DFT results

Co2C (001) (space group Pnnm), 7.1 Å film; PET-OMat-S (machine-learned potential); specific surface energy 2.5 J/m²
HfNiSi (space group F-43m), (110) surface, 4.0 Å film; DFT (PBEsol); average nearest-neighbor distance 2.350 Å; slab thickness between the outermost nuclei 1.982 Å; shortest interatomic contact 2.312 Å
ordered Mo0.5W0.5N (space group P3m1), substitutional indium impurity at the tungsten site (site 1 of 2), 1 in 8; RPBE (remark: doubtful: it includes the strain energy of another functional's geometry); substitutional energy 3.5 eV
AlCu (space group P4/mmm); DFT (PBEsol); electronic density of states near the Fermi level (within about 0.2 eV) 0.361 states/eV per atom
ordered Cd0.5Hg0.5Se (space group P-4m2); DFT (PBE); modulus of rigidity (Hill average) 13.95 GPa; E_Hill 37.81 GPa; E_mix (ref. HgSe and CdSe, both F-43m) 4.461 meV atom⁻¹; Poisson's ratio from the Hill-averaged bulk and shear moduli 0.355; polycrystalline longitudinal sound velocity 3.106 km/s; transverse sound velocity vt of the polycrystalline aggregate 1.471 km/s
CrWMo2O12 (space group P1); revTPSS (remark: doubtful: it includes the strain energy of another functional's geometry); formation enthalpy -1.7 eV/atom
rock salt BaO (001) (space group Fm-3m), 8.2 Å film; DFT-LDA; valence band maximum below the vacuum level 3.4 eV; vs measured: BaO (Fm-3m): ionisation energy = 5 eV (photoemission threshold)
BiPb, (010)-oriented film, about 13 Å thick (on the ordered crystal's own axes), with Sn for the outermost Pb; PBE+D3(BJ); workfunction 3.8 eV
CuNi (space group Pm-3m), substitutional germanium impurity at the copper site, 12.5% Ge; LDA (VWN); electronic density of states near the Fermi level (within about 0.4 eV) 0.663 states/eV per atom
Fe3O4 (space group F-43m); DFT (PBEsol); electronic density of states near the Fermi level (within about 0.4 eV) 0.774 states/eV per atom; spin polarisation in the vicinity of the Fermi level -31.57 %; highest spin magnetic moment among all atomic sites 3.411 Bohr magnetons; vs measured: Fe3O4 (Fd-3m): ordered moment = 3.7 μB (powder, for Fe, 298 K, B (octahedral) site, room temperature uncertain)
Mo2N (space group R-3m), (11-20) surface, 5.8 Å film; DFT (PBE); specific surface energy 2.6 J/m²
phenacite-type Ge3N4; DFT (PBE); theoretical Eg^dir 2.041 eV